DFT results

DFT-r2SCAN gives GdVO₄ in I4₁/amd a theoretical band gap of 3.2 eV.